Within r²SCAN, Sc4P3 (space group R-3m) is found to have an ε_2 at 3 eV excluding the intraband (Drude) term of 11 and an ε_2 at 5 eV excluding the intraband (Drude) term of 8.4.
IrPdPt6 (space group P4/mmm) was studied in r²SCAN, where its ε_2 at 3 eV excluding the intraband (Drude) term equals 12 and its ε_2 at 5 eV excluding the intraband (Drude) term equals 4.4.
Within r²SCAN, EuMn2As2 (space group P-3m1) is found to have an ε_2 at 0.5 eV excluding the intraband (Drude) term of 9.5, an ε_2 at 0.75 eV excluding the intraband (Drude) term of 6.8, an ε_2 at 1 eV excluding the intraband (Drude) term of 3.9, an ε_2 at 1.25 eV excluding the intraband (Drude) term of 4.3, an ε_2 at 1.5 eV excluding the intraband (Drude) term of 4.9 and an ε_2 at 2 eV excluding the intraband (Drude) term of 8.9.
MnCo3 (space group I4/mmm) was studied in r²SCAN, where its ε_2 at 0.5 eV excluding the intraband (Drude) term equals 31, its ε_2 at 0.75 eV excluding the intraband (Drude) term equals 41, its ε_2 at 1 eV excluding the intraband (Drude) term equals 33, its ε_2 at 1.25 eV excluding the intraband (Drude) term equals 29, its ε_2 at 1.5 eV excluding the intraband (Drude) term equals 28 and its ε_2 at 2 eV excluding the intraband (Drude) term equals 19.
Sc2TiNbN4 (space group P2/m) was studied in r²SCAN, where its ε_2 at 0.5 eV excluding the intraband (Drude) term equals 40, its ε_2 at 0.75 eV excluding the intraband (Drude) term equals 14, its ε_2 at 1 eV excluding the intraband (Drude) term equals 5.0, its ε_2 at 1.25 eV excluding the intraband (Drude) term equals 9.5, its ε_2 at 1.5 eV excluding the intraband (Drude) term equals 15 and its ε_2 at 2 eV excluding the intraband (Drude) term equals 4.6.
Within r²SCAN, cubic ReO3 is found to have an ε_2 at 3 eV excluding the intraband (Drude) term of 1.0 and an ε_2 at 5 eV excluding the intraband (Drude) term of 4.8.
HfTi3In2C2 (space group P3m1) was studied in r²SCAN, where its ε_2 at 3 eV excluding the intraband (Drude) term equals 12 and its ε_2 at 5 eV excluding the intraband (Drude) term equals 12.
W2Co (space group I4/mcm) was studied in r²SCAN, where its ε_2 at 0.5 eV excluding the intraband (Drude) term equals 59, its ε_2 at 0.75 eV excluding the intraband (Drude) term equals 45, its ε_2 at 1 eV excluding the intraband (Drude) term equals 37, its ε_2 at 1.25 eV excluding the intraband (Drude) term equals 30, its ε_2 at 1.5 eV excluding the intraband (Drude) term equals 31 and its ε_2 at 2 eV excluding the intraband (Drude) term equals 32.
Within r²SCAN, Hf3Rh4 (space group R-3) is found to have an ε_2 at 3 eV excluding the intraband (Drude) term of 16 and an ε_2 at 5 eV excluding the intraband (Drude) term of 14.
LaYAuGa (space group F-43m) was studied in r²SCAN, where its ε_2 at 3 eV excluding the intraband (Drude) term equals 8.6 and its ε_2 at 5 eV excluding the intraband (Drude) term equals 7.4.
Within r²SCAN, SrPd2AsP (space group I4/mmm) is found to have an ε_2 at 3 eV excluding the intraband (Drude) term of 9.0 and an ε_2 at 5 eV excluding the intraband (Drude) term of 5.5.
Mg2In (space group Pmmn) was studied in r²SCAN, where its ε_2 at 0.5 eV excluding the intraband (Drude) term equals 43, its ε_2 at 0.75 eV excluding the intraband (Drude) term equals 28, its ε_2 at 1 eV excluding the intraband (Drude) term equals 25, its ε_2 at 1.25 eV excluding the intraband (Drude) term equals 53, its ε_2 at 1.5 eV excluding the intraband (Drude) term equals 81 and its ε_2 at 2 eV excluding the intraband (Drude) term equals 31.
Within r²SCAN, ScNiRu2Ga4 (space group R-3m) is found to have an ε_2 at 0.5 eV excluding the intraband (Drude) term of 76, an ε_2 at 0.75 eV excluding the intraband (Drude) term of 43, an ε_2 at 1 eV excluding the intraband (Drude) term of 35, an ε_2 at 1.25 eV excluding the intraband (Drude) term of 30, an ε_2 at 1.5 eV excluding the intraband (Drude) term of 30 and an ε_2 at 2 eV excluding the intraband (Drude) term of 21.
Within r²SCAN, Ca2Ni2Ga (space group Immm) is found to have an ε_2 at 0.5 eV excluding the intraband (Drude) term of 89, an ε_2 at 0.75 eV excluding the intraband (Drude) term of 36, an ε_2 at 1 eV excluding the intraband (Drude) term of 22, an ε_2 at 1.25 eV excluding the intraband (Drude) term of 16, an ε_2 at 1.5 eV excluding the intraband (Drude) term of 12 and an ε_2 at 2 eV excluding the intraband (Drude) term of 14.
Within r2SCAN+rVV10, Ba2MgPd4Bi3 (space group P-4m2) is found to have an ε_2 at 0.5 eV excluding the intraband (Drude) term of 56, an ε_2 at 0.75 eV excluding the intraband (Drude) term of 33, an ε_2 at 1 eV excluding the intraband (Drude) term of 21, an ε_2 at 1.25 eV excluding the intraband (Drude) term of 19, an ε_2 at 1.5 eV excluding the intraband (Drude) term of 18 and an ε_2 at 2 eV excluding the intraband (Drude) term of 9.6.
YMg4Pd15 (space group P4/mmm) was studied in r²SCAN, where its ε_2 at 3 eV excluding the intraband (Drude) term equals 12 and its ε_2 at 5 eV excluding the intraband (Drude) term equals 5.9.